Simulation summary

Si(001) with an overlayer of SiO2 (model 3), Si atom (bonded to 2 O at 1.64 to 1.65 Å and 2 Si at 2.32 to 2.35 Å; 0.6 Å from the defect's centre; 0.9 Å into the Si from the interface) at a regular Si-Si bond with added F (charge 0; spin moment 1 μB; 0.5 Å into the Si from the interface) in a stack | r2SCAN ΔSCF on HSE06 geometries (remark: atoms' shifts narrowly missed their lab check; one small model of the interface; the mean of any spin-split line; the passivant doesn't stay bonded at the defect; the named bond stays whole, and another breaks; the frozen core made Si's shifts 12% too large in test molecules) | Si 2p XPS chemical shift from the mean binding energy inside the defect-free silicon: 1.83 eV
nitrided SiO2 on the polar faces of 4H-SiC, Si atom (bonded to 1 H at 1.46 Å and 3 O at 1.61 to 1.64 Å; bonded to the added H; 5.1 Å into the amorphous SiO2 from the interface at the Si face (0001) of 4H-SiC) at interstitial H (charge -1; 5.3 Å into the amorphous SiO2 from the interface at the Si face (0001) of 4H-SiC) in a stack | PBEsol ΔSCF on HSE06 geometries (remark: atoms' shifts narrowly missed their lab check; one small model of the interface; atoms move off their sites; the frozen core made Si's shifts 12% too large in test molecules; includes this model's interface dipole) | E_B(Si 2p) − ⟨E_B⟩(Si 2p inside defect-free 4H-SiC): 0.90 eV | initial-state Si 2p CLS vs. the mean line of the defect-free 4H-SiC interior: -0.61 eV | final-state term of ΔBE(Si 2p) vs. avg. BE inside defect-free 4H-SiC: 1.51 eV
diamond cubic Si [Fd-3m], interstitial C next to interstitial F, charge -1, atom: Si with 1 F at 1.67 Å, 1 C at 1.76 Å and 2 Si at 2.31 to 2.32 Å, 1.7 Å from the defect | HSE06 ΔSCF on r2SCAN geometries (remark: such values missed their lab check; one k-point can split like atoms by about 0.3 eV; the frozen core may make Si's shifts 10 to 20% too large) | binding-energy shift of the Si 2p photoemission peak from its position in the defect-free material: 0.22 eV
SiO2 on strain-free, (001)-oriented Si0.75Ge0.25, Si atom (bonded to 1 O at 1.67 Å, 2 Si at 2.36 to 2.37 Å and 1 Ge at 2.40 Å; 1.0 Å into the Si0.75Ge0.25 from the interface) in a stack | r2SCAN ΔSCF on HSE06 geometries (remark: atoms' shifts narrowly missed their lab check; one small model of the interface; the alloy is an ordered stand-in; the frozen core made Si's shifts 12% too large in test molecules) | Si 2p XPS peak shift toward higher binding energy from the average position inside the Si0.75Ge0.25: 0.94 eV
α-quartz silica [P3221], complex formed by substitutional zirconium on the silicon site and hydrogen at an interstitial site, charge +1, atom: Si with 4 O at 1.58 to 1.70 Å, 2.3 Å from the defect | HSE06 ΔSCF on r2SCAN geometries (remark: such values missed their lab check; the frozen core may make Si's shifts 10 to 20% too large) | binding-energy shift of the Si 2p photoemission peak from its position in the defect-free material: 1.43 eV
m-phase HfO2(001) on an amorphous SiO2 layer, Si atom (bonded to 4 O at 1.59 to 1.66 Å; 1.5 Å from the defect's centre; 1.0 Å into the amorphous SiO2 from the interface) at an O vacancy (charge +2; 0.2 Å into the monoclinic HfO2 from the interface) in a stack | PBEsol ΔSCF on HSE06 geometries (remark: atoms' shifts narrowly missed their lab check; one small model of the interface; includes a wider rearrangement of the stack; atoms move off their sites; the defect has rebonded away from its first site; not converged with the cell's size; the frozen core made Si's shifts 12% too large in test molecules) | Si 2p binding energy shift relative to the average inside the defect-free amorphous SiO2: -0.02 eV | initial-state contribution to the Si 2p core-level shift relative to the mean line position inside defect-free amorphous SiO2: 0.47 eV | final-state shift ΔE_FS(Si 2p) vs. the mean line inside a-SiO2 without the defect: -0.49 eV